Calculations on calcium magnesium oxide (Ca$_2$MgO$_3$) (#164) with DFT-r2SCAN yield a D$_{calc}$ of 3.45 g/cc, a decomposition energy (negative if stable) of 80 meV per atom and a cohesion energy of 5.46 eV/atom. With DFT-r2SCAN, we obtain for Al4GeO8 (C2/m) a D$_{calc}$ of 3.99 g/cc, a decomposition energy (negative if stable) of 16 meV per atom and a cohesion energy of 6.11 eV/atom. Measurements on Al4GeO8 (phase not stated) find a density of 3.63 g/cm³. Calculations on NiAl7W12O48 (P1) with DFT-r2SCAN (remark: the magnetic order is undecided) yield a J$_s$ of 0.03 T and an energy change from FM to the most stable non-FM ordering of 0.0 meV per magnetic atom. Calculations on interstitial Ni in Sr2La2O5 (Cmce) with r2SCAN, against HSE06's band edges yield a donor level below the CBM of 2.52 eV, an acceptor ionization energy of 4.59 eV and an ionisation energy of the defect's deepest level with respect to the closer band edge of 2.42 eV. With vdW-DF-cx, we obtain for AlGeSe (#166) a cell volume per atom of 24 Å^3/atom. With r2SCAN+rVV10, we obtain for nickel indium antimonide (NiInSb) (#216) a shear elastic modulus of 39 GPa and an elastic modulus of 103 GPa. Calculations on rock salt SnTe (#225) with DFT-r2SCAN yield a calculated band gap E$_g$ of 0.1 eV. In experiments on SnTe (Fm-3m), the band gap is 0.18 eV (NaCl type, 300 K). With r2SCAN+rVV10, we obtain for potassium holmium telluride (KHoTe$_4$) (#125) (remark: 4f moments left out) a net spin moment of 0.0 μB per atom. With DFT-HSE06, we obtain for Sr2Ca(BO3)2 (C2/m) a cell volume per atom of 13 Å^3/atom. With r2SCANh, we obtain for Ga$_{12}$In$_8$YLa$_{11}$O$_{48}$ (#22) a calculated minimum direct band gap of 4.39 eV, a D$_{calc}$ of 6.40 g/cc and a decomposition energy (negative if stable) of 1 meV per atom. With DFT-r2SCAN, we obtain for Rh$_7$In intermetallic (#225) a current spin polarisation (positive for majority spin) of 0.00 %, an ω$_p$,min over all directions of 7.20 eV, an intraband plasma frequency maximised over crystal directions of 7.20 eV, a ρλ of 5.3 10⁻¹⁶ Ω m², a (ρλ)_min (best transport axis) of 5.3 10⁻¹⁶ Ω m² and a ρλ along the worst axis of 5.3 10⁻¹⁶ Ω m². Calculations on chalcopyrite CuInSe2 (I-42d) with DFT-r2SCAN yield a formation energy of -0.6 eV/atom. Measurements on it find a formation enthalpy of -200 kJ/mol, or -0.52 eV/atom. With the study of adsorption in HSE06+D4 (starting from r2SCAN+rVV10's structures), we obtain for the (001) surface of RuMo2Se4 (P-1) (slab: large) a HSE06-D4 adsorption energy of CO of -1.71 eV. Calculations on lead iridium oxide (Pb$_6$IrO$_{12}$) (#148) with DFT-PBEsol yield a D$_{calc}$ of 10.11 g/cc, a decomposition energy (negative if stable) of 33 meV per atom and a density of states at the Fermi level of 0.33 per eV per atom. With DFT-r2SCAN, we obtain for LuFeAl intermetallic (#38) a highest magnetic moment on any atom of 2.69 μ_B, a J$_s$ of 0.16 T, a magnitude of the spin polarisation of the Fermi-level density of states of 14 % and an energy change from FM to the most stable non-FM ordering of -6 meV per magnetic atom. In experiments on LuFeAl (MgZn2 type, P63/mmc), the saturation moment per atom is 0.033 μB. Calculations on strontium neodymium cobalt oxide (SrNdCoO$_4$) (#107) with r2SCAN+U yield a D$_{calc}$ of 6.79 g/cc and a decomposition energy (negative if stable) of -17 meV per atom. Calculations on ordered BeGeSb$_{0.5}$P$_{1.5}$ (#5) with DFT-r2SCAN yield a D$_{calc}$ of 4.08 g/cc, a decomposition energy (negative if stable) of 57 meV per atom and a cohesion energy of 3.72 eV/atom. Calculations on the (110) face of MnFeCo$_2$ intermetallic (#123) with DFT-r2SCAN yield a surface energy γ of 2.5 J/m2. With RPA, on RPBE's structures, we obtain for the (110) face of Ni$_2$CuSn intermetallic (#225) (sites: 1) a ΔE_N* (RPA) of 0.48 eV, a ΔE_O* (RPA) of 0.42 eV and an E$_{ads}$(N) − E$_{ads}$(O) (RPA) of 0.06 eV. Calculations on Sc$_7$GeS$_5$ (#63) with DFT-r2SCAN yield an incompressibility of 100 GPa. With DFT-r2SCAN, we obtain for an O$_{\mathrm{i}}$ center in ordered Ge$_{0.25}$Si$_{0.75}$ (#115) (remark: with the framework broken) an O–host binding energy for a single guest atom of 2.91 eV. Calculations on SrMg2In2 (I4/mmm) with r2SCAN+rVV10 yield a cell volume per atom of 28 Å^3/atom. Calculations on WPd$_7$ intermetallic (#225) with DFT-r2SCAN yield an incompressibility of 216 GPa. Calculations on 1T-PtS$_2$ (#164) with DFT-HSE06 yield a calculated minimum direct band gap of 1.68 eV and a calculated band gap with SOC of 1.42 eV. Measurements on it find a band gap of 0.95 eV (layer-type structure). Calculations on GeTe$_2$ (#14) with r2SCAN+rVV10 yield a D$_{calc}$ of 5.05 g/cc, a decomposition energy (negative if stable) of 29 meV per atom and a cohesion energy of 3.04 eV/atom. Calculations on ordered AlSb$_{0.25}$As$_{0.75}$ (#215) with r2SCAN+rVV10 yield an incompressibility of 71 GPa. Calculations on Y3Co2Al9 (Immm) with DFT-r2SCAN yield a shear elastic modulus of 73 GPa and an elastic modulus of 174 GPa. Calculations on the (100) surface of Y2NiSi (P21/m) (no spin) with DFT-r2SCAN yield a surface energy γ of 0.9 J/m2. Calculations on Pb$_4$TeCl$_6$ (#44) with DFT-HSE06 yield a calculated band gap E$_g$ of 2.5 eV. With r2SCAN+rVV10, we obtain for sodium iridium selenide (NaIrSe$_2$) (#164) an incompressibility of 69 GPa. Calculations on thorium iridium silicide (ThIr$_2$Si$_2$) (#129) with RPBE (remark: +2.54 eV on another face) yield a ΔE$_{ads}$(OOH) at the RPBE level of 2.34 eV. Calculations on Ca4ZnO5 (I4) with DFT-r2SCAN yield a D$_{calc}$ of 3.91 g/cc, a decomposition energy (negative if stable) of 60 meV per atom and a cohesion energy of 5.24 eV/atom.